First-principles data

tetragonal BeCdGe2As4 [I-4] | rMGGAC | direction-averaged hole mass mh (harmonic mean) 0.218 m_e
cubic BaSrAuSb [F-43m] | PBEsol | direction-averaged hole mass mh (harmonic mean) 0.239 m_e | modulus of rigidity (Hill average) 20.49 GPa | Young's modulus (Voigt–Reuss–Hill average) 52.45 GPa | single-crystal elastic constant C11 75.01 GPa | single-crystal elastic constant C12 21.99 GPa
triclinic CsVOBr3Cl [P1] | mBEEF (remark: doubtful) | direction-averaged hole mass mh (harmonic mean) 2.732 m_e
monoclinic KRbLaYTeS3 [Pm] | LDA | direction-averaged hole mass mh (harmonic mean) 0.441 m_e | excess enthalpy over a mechanical mixture of P2/m KRbLaYTe4 and P2/m KRbLaYS4 15.57 meV per atom
rhombohedral ZnAl2TiO6 [R3] | PBEsol | direction-averaged hole mass mh (harmonic mean) 1.554 m_e | modulus of rigidity (Hill average) 99.27 GPa | Young's modulus (Voigt–Reuss–Hill average) 257.9 GPa | single-crystal elastic constant C11 393.9 GPa | single-crystal elastic constant C12 178.8 GPa | single-crystal elastic constant C13 117.1 GPa
trigonal Cu2ThBr6 [P-31m] | HSE06+D3(BJ) (remark: doubtful) | direction-averaged hole mass mh (harmonic mean) 1.302 m_e
tetragonal Cs2SiCl4Br2 [I4/mmm] | LDA | direction-averaged hole mass mh (harmonic mean) 1.157 m_e | modulus of rigidity (Hill average) 9.58 GPa | Young's modulus (Voigt–Reuss–Hill average) 24.57 GPa | single-crystal elastic constant C11 34.65 GPa | single-crystal elastic constant C12 10.42 GPa
Sr3STe2 [P-3m1] | GLLB-SC | direction-averaged hole mass mh (harmonic mean) 0.502 m_e
BaSrS2O8 [P-3m1] | r2SCAN (remark: doubtful) | direction-averaged hole mass mh (harmonic mean) 2.841 m_e
cubic K2TeI6 [Fm-3m] | r2SCAN (remark: doubtful) | direction-averaged hole mass mh (harmonic mean) 0.856 m_e
monoclinic InAl2Se3 [C2/m] | r2SCAN+D3(BJ) | direction-averaged hole mass mh (harmonic mean) 0.941 m_e
monoclinic Rb2Cd2SSe2 [C2/m] | optB86b-vdW (remark: doubtful) | direction-averaged hole mass mh (harmonic mean) 0.642 m_e
orthorhombic BeZnTe2 [Pmn2_1] | PBEsol | direction-averaged hole mass mh (harmonic mean) 0.284 m_e | modulus of rigidity (Hill average) 31.13 GPa | Young's modulus (Voigt–Reuss–Hill average) 78.52 GPa | isotropic Poisson ratio (VRH) 0.261 | longitudinal sound velocity vl (polycrystalline) 4.179 km s⁻¹
trigonal InSbSSe2 [P3m1] | r2SCAN+D3(BJ) | direction-averaged hole mass mh (harmonic mean) 0.527 m_e
trigonal HfPt3S8 [P-3m1] | r2SCAN+rVV10 | direction-averaged hole mass mh (harmonic mean) 1.539 m_e
cubic Ca6TiS8 [Fm-3m] | r2SCAN | direction-averaged hole mass mh (harmonic mean) 0.671 m_e
TlNbO4 [P2/c] | r2SCAN+D3(BJ) (remark: doubtful) | direction-averaged hole mass mh (harmonic mean) 1.384 m_e
cubic BiYF6 [Fm-3m] | PBEsol | direction-averaged hole mass mh (harmonic mean) 0.758 m_e | modulus of rigidity (Hill average) 26.26 GPa | Young's modulus (Voigt–Reuss–Hill average) 70.28 GPa | isotropic Poisson ratio (VRH) 0.338
trigonal InGa5As6 [P3m1] | r2SCAN | direction-averaged hole mass mh (harmonic mean) 0.131 m_e
trigonal HfPtTi2S8 [P3m1] | r2SCAN | direction-averaged hole mass mh (harmonic mean) 1.357 m_e
KNa2Ag3SbP [R3m] | r2SCAN | direction-averaged hole mass mh (harmonic mean) 0.301 m_e
monoclinic CsRbTlInTe2 [Pm] | PBEsol+D3(BJ) | direction-averaged hole mass mh (harmonic mean) 0.790 m_e
monoclinic Sr5Te3SSe [Cm] | r2SCAN | direction-averaged hole mass mh (harmonic mean) 0.438 m_e | modulus of rigidity (Hill average) 25.50 GPa | Young's modulus (Voigt–Reuss–Hill average) 62.80 GPa | highest zone-center phonon frequency of the computed cell 188.0 cm⁻¹ | excess enthalpy over a mechanical mixture of C2/m Sr5S4Se and C2/m Sr5Te4Se 23.45 meV per atom | isotropic Poisson ratio (VRH) 0.231
Ba2Sr4ZrO8 [I4/mmm] | PBEsol | direction-averaged hole mass mh (harmonic mean) 0.827 m_e | modulus of rigidity (Hill average) 50.01 GPa | Young's modulus (Voigt–Reuss–Hill average) 126.1 GPa | highest zone-center phonon frequency of the computed cell 557.1 cm⁻¹ | excess enthalpy over a mechanical mixture of Fm-3m Sr6ZrO8 and Fm-3m Ba6ZrO8 32.12 meV per atom | isotropic Poisson ratio (VRH) 0.261